Simulation summary

According to hybrid DFT (HSE06), a (101)-oriented surface of Ta5W [P4/mmm] (t_film = 12.4 Å) has a work function of 3.83 eV.

According to DFT (r2SCAN), a slab cut parallel to the (001) plane of NiAu (ca. 14 Å thick, outermost gold exchanged for silver) (remark: doubtful) has a work function of 4.23 eV.

According to rev-vdW-DF2, a slab cut parallel to the (11-20) plane of ordered Ba0.5Sr0.5F (ca. 9 Å thick, in the ordered crystal's own setting) has a work function of 2.11 eV.

According to hybrid DFT (HSE06), a (101)-oriented surface of Ti5RhSb2 [I4/mcm] (t_film = 4.6 Å) has a work function of 4.26 eV.

At the r2SCAN+SOC level, a (001)-oriented surface of Hf2BN [Cmcm] (t_film = 9.5 Å) shows a work function of 3.59 eV.

According to SOGGA, a (10-11)-oriented surface of Sc4HfAl2 [R-3m] (t_film = 12.3 Å) has a work function of 3.30 eV.

According to DFT (r2SCAN), a (110)-oriented surface of HfZrCSi [P4/mmm] (t_film = 10.0 Å) has a work function of 4.58 eV.

At the r2SCAN+SOC level, a (001)-oriented surface of ZrCoSi [Pnma] (t_film = 10.6 Å) shows a work function of 3.36 eV.

At the DFT (r2SCAN) level, a (010)-oriented surface of CsMgInAs2 [C2/m] (t_film = 6.6 Å) shows a work function of 3.72 eV.

According to DFT (r2SCAN), the (110) surface of Hf3MoRu2 [P4/mmm] (11.4 Å film) has a work function of 4.33 eV.

At the DFT (PBEsol) level, a (001)-oriented surface of Fe2Sn13 [P-1] (t_film = 15.7 Å) shows a work function of 4.33 eV.

At the PBEsol+SOC level, a (100)-oriented surface of PuOs2Si2 [I4/mmm] (t_film = 6.1 Å) shows a work function of 4.38 eV.

At the hybrid DFT (HSE06) level, a (010)-oriented surface of Ca3Cu4Si2 [C2/m] (t_film = 4.0 Å) shows a work function of 2.96 eV.

At the HSE12s level, a (11-20)-oriented surface of CoPt3 [R-3m] (t_film = 6.8 Å) shows a work function of 4.88 eV.

At the DFT (PBEsol) level, a (101)-oriented surface of Fe2Ir3Zn [P4/mmm] (t_film = 10.4 Å) shows a work function of 4.67 eV.

According to DFT (r2SCAN), a (11-20)-oriented surface of Hf6SnC [R-3] (t_film = 8.5 Å) has a work function of 3.64 eV.